LiAgF$_2$ (P6$_3$/mmc, no. 194) by DFT (PBEsol) => static dielectric constant 13.4
CsGeO$_6$I (P312, no. 149) by PBEsol+D3(BJ) => static dielectric constant 7.5
InGa$_3$Al$_2$N$_6$ (Pmm2, no. 25) by DFT (PBEsol) => static dielectric constant 10.4
GaSc$_4$N$_5$ (Imm2, no. 44) by DFT (PBEsol) => static dielectric constant 12.8